## Ta3B4 [Immm], Y substituting for Ta (7-fold site), 1 in 15
r2SCAN results
lattice parameter a: 3.140 Å
cell length b: 3.316 Å
c-axis length: 14.13 Å
mean dopant–neighbour distance over the 7 closest atoms: 2.483 Å
volumetric strain based on volume per atom: 1.969 %

## TaRu2Pt [P4/mmm], neutral Pt vacancy, 32-atom cell, from the pure elements
N12 results
remark: doubtful: it includes the strain energy of another functional's geometry
E_form: 4.23 eV

## Bi3InO6 [R-3], S substituting for O (4-fold site), 1 in 24
HSE06 results
remark: doubtful: the cell isn't fully relaxed
computed widest gap in the density of states around EF: 3.137 eV
computed energy of the lowest unoccupied state relative to the highest occupied state: 3.137 eV

## RbSb [P212121], (001) facet, 12.7 Å film
TM results
ionization potential: 2.22 eV

## MgSc6HfN8 [C2/m], neutral N vacancy (next to 1 Mg and 5 Sc), 48-atom cell, from the pure elements
HSE06 results
remark: doubtful: it includes the strain energy of another functional's geometry
E_form: 3.54 eV

## Y2Ge5 [Pmmn], (100) facet, 7.8 Å film
PET-OMat-S (machine-learned potential) results
γ_surf: 0.89 J/m^2

## Nb4V2CN5 [P3m1], P substituting for N (site 4 of 5), 1 in 20
PBEsol results
density of states within about 0.4 eV of the Fermi energy: 0.387 states/eV per atom

## Hf3V2Se9Te [P3m1], neutral O_i, 45-atom cell, from the pure elements
r2SCAN+D3(BJ) results
remark: doubtful: it includes the strain energy of another functional's geometry
E_form: -0.73 eV

## SrSnS2 [Pmc21], O_S (next to 4 Sn and 2 Sr), 1 in 16
MACE-MPA-0 (machine-learned potential) results
substitution energy E_sub: -1.11 eV

## Y6As2SbBi3 [P-1], neutral V_Y (next to 3 As and 3 Bi), 36-atom cell
r2SCAN+D3(BJ) results
density of states within about 0.4 eV of the Fermi energy: 0.250 states/eV per atom

## Ga2PSb [P1], Al_Ga (site 4 of 6), 1 in 12
optB88-vdW results
remark: doubtful: it includes the strain energy of another functional's geometry
substitution energy E_sub: -0.52 eV

## Ti5WMn4 [P4/mmm], (110) facet, 4.2 Å film
r2SCAN results
remark: doubtful
density of states within about 0.2 eV of the Fermi energy: 0.931 states/eV per atom
spin polarisation of the electronic states near the Fermi level: -17.02 %
maximum local spin moment: 3.251 μ_B